Within PBEsol0, Sn$_3$PbTe$_2$Se$_2$ [Cmmm, orthorhombic] (remark: doubtful: it includes the strain energy of another functional's geometry) is found to have an energy of mixing from PbSn3Te4 and PbSn3Se4 in the Cmmm structure of 41.44 meV/atom.